At the rev-vdW-DF2 level, CH2CHCH adsorbed on Rh(100) shows a shortest C–Rh bond length between adsorbate and surface of 2.01 Å, a shortest H–Rh bond length between adsorbate and surface of 1.90 Å, a length of the longest C-H bond within the adsorbed species of 1.15 Å and a d_max(C-C) within the adsorbate of 1.45 Å. At the HSE06 level, a strontium-for-gallium substitution in β-gallia (charge +2, spin 3/2, on the Ga site with 6 O at a mean 2.00 Å, about Cs symmetry, nucleus: Ga with 4 O at 1.81 to 1.87 Å, 3.89 Å from the atom with the most spin, mean of 2 alike) (remark: a lower, rearranged state exists; a state with opposed spins is lower; the ground state is unsure; the isotropic part lacks core polarization) shows a smallest-magnitude principal value of the ⁶⁹Ga hyperfine tensor of -18.0 MHz, a ⁶⁹Ga principal hyperfine coupling constant (second largest in magnitude) of -18.2 MHz and a gallium-69 hyperfine parameter along the principal axis of strongest coupling of -19.0 MHz. At the HSE06 level, a complex of a carbon-for-nitrogen substitution and a scandium-for-aluminum substitution in 2H-aluminum nitride (ground-state configuration in each charge state) (remark: not checked against measurements) shows a V_rel (q = +3, EF = VBM) of 15.0 Å^3, a relaxation volume in charge state +3 with the Fermi level at the conduction band minimum of 36.0 Å^3, a strain derivative of the defect formation energy, dE_f/dε, for biaxial tension in the (001) plane, q = +3, EF at the VBM of -111 meV/%, a dE_f/dε for uniaxial stress ∥ [100] (ε > 0 in tension, q = +3, EF = E_VBM, min. over orientations) of -67 meV/% and a max ∂E_form/∂ε for [100] uniaxial stress, tension positive, maximum taken over orientations, charge state q = +3, εF = VBM of 8 meV/%. According to PBEsol on HSE06 geometries, a complex of a silicon-for-hafnium substitution and a titanium-for-hafnium substitution in hafnium dioxide (HfO2) (space group Pca2_1) (charge +1, spin 1/2, about C1 symmetry, nucleus: Si with 6 O at 1.77 to 1.86 Å, part of the defect, 1.83 Å from the atom with the most spin) (remark: a lower, rearranged state exists; the electron may be partly the host's own; the isotropic part lacks core polarization) has an isotropic hyperfine constant a(²⁹Si) of 22.9 MHz and an anisotropic part b of the silicon-29 hyperfine interaction (where A∥ = a + 2b) of -0.30 MHz.